First-principles data

1. NiAs-type ZrTe, (11-20) facet, 7.5 Å film: PBE E_vac − EF 3.80 eV